{"formula": "LiMnAu2", "sg": "Fm-3m", "xc": "GGA-PBEsol", "volumetric mass density [g/cm³]": 12.58, "average nearest-neighbor distance [Å]": 2.693, "a-axis length [Å]": 6.220, "⟨d⟩ from the Li site to its 8 NNs [Å]": 2.693}
{"formula": "Pb3SnSe2Te2", "sg": "P4/mmm", "case": "-1.5% uniaxial strain along [110]", "xc": "r²SCAN", "average volume per atom [A^3/atom]": 31.2}